First-principles data

harmonic transition-state theory on RPBE//rev-vdW-DF2 gives the reaction RuCl2(CO)* → RuCl(CO)* + Cl* on Al/Ru-terminated RuAl(110) a log10 of the forward rate constant in s⁻¹ (200 °C) of 11.0, a log10 of the forward rate constant in s⁻¹ (300 °C) of 11.3, a log10 of the forward rate constant in s⁻¹ (400 °C) of 11.5 and a log10 of the backward rate constant in s⁻¹ (300 °C, per site at unit coverages) of 8.7.
harmonic transition-state theory on RPBE//rev-vdW-DF2 predicts that the reaction Ru(C2H5)Cp(CO)2* + O* → Ru(C2H5)(CO)2* + cyclo[CH(O)CHCHCHCH]* on Ru(0001) precovered with 5.0 O per nm² (surface cell area 1.59 nm²) (remark: the barrier may be too high, as the path starts above the reactants' lowest state; only an estimate, as no saddle converged; may be too fast, as any rise to the separated fragments isn't counted) has a log10 of the forward rate constant in s⁻¹ (200 °C, per site at unit coverages) of -9.7, a log10 of the forward rate constant in s⁻¹ (300 °C, per site at unit coverages) of -5.5 and a log10 of the forward rate constant in s⁻¹ (400 °C, per site at unit coverages) of -2.6.